Simulation summary

Calculations on the (001) surface plane of orthorhombic Sr2CuO2I (Pmmn) with r2SCAN+rVV10 yield a valence band maximum below the vacuum level of 4.50 eV.